DFT results

We ran transition-state theory on optB88-vdW//r2SCAN+rVV10 on MoO2Br2 adsorbed on a full inhibitor layer of bis(dimethylamino)dimethylsilane (bound by SiMe2(NMe2)2 → SiC6H17N2* + ½ H2; 2.0 per nm²), less one molecule per cell, on clean (110) facet of Mo (surface cell area 1.54 nm², p = 10 Pa) (remark: not checked against measurements; with estimated vibrations) and found that its lg θeq for molecular adsorption at 400 °C, with no reactions considered is 0.0.
When Hf(NO3)4 adsorbed on a full inhibitor layer of bis(dimethylamino)dimethylsilane (bound by SiMe2(NMe2)2 + H* → SiC4H12N* + C2H7N; 2.1 per nm²), less one molecule per cell, on amorphous SiO2 surface bearing 4.1 OH groups per nm² (surface cell area 1.45 nm², p = 10 Pa) is calculated with transition-state theory on HSE06-D3(BJ)//r2SCAN+rVV10 (remark: not checked against measurements; one patch of a glass that a learned potential made; the reference layer relaxed to a lower form; the slab has a lower form; with estimated vibrations), the lg θeq for molecular adsorption at 250 °C, with no reactions considered is -6.9.